DFT results

Si(100)-(2×1), with one NH2 and one H on each dimer, and every NH2 on the same side of the row, recoil ejection of SiH from the surface, kick along the outward normal to the group SiH as a whole, which has 3 Si-Si bonds to the surface and whose Si lies 2.28 Å below the highest atom, 1.18 nm² cell at 0 K, one trajectory after a recoil of 9.659 eV
functional: r2SCAN molecular dynamics
magnetic moment enclosed by the atom-centred spheres of the SiH at a simulation time of 6.85 fs: 0.00 μ_B
magnetic moment enclosed by the atom-centred spheres of the SiH at a simulation time of 14.22 fs: 0.00 μ_B
magnetic moment enclosed by the atom-centred spheres of the SiH at a simulation time of 22.77 fs: 0.00 μ_B
magnetic moment enclosed by the atom-centred spheres of the SiH at a simulation time of 33.27 fs: 0.40 μ_B
magnetic moment enclosed by the atom-centred spheres of the SiH at a simulation time of 46.27 fs: 0.37 μ_B
magnetic moment enclosed by the atom-centred spheres of the SiH at a simulation time of 62.04 fs: 0.00 μ_B